Computed values

With r2SCAN+rVV10 shifted to the HSE06 gap, we obtain for Se2F (P1) a refractive index at long wavelengths of 2.69, an electronic permittivity of 7.26, a refractive index at 589 nm of 3.43, a birefringence at long wavelengths of 0.971, a birefringence at 589 nm of 2.296 and an onset of direct absorption at 1 per μm of 1.88 eV. Calculations on Co3Ti2Y (P4/mmm) with r2SCAN meta-GGA yield a magnetic moment of 0.36 μB per atom.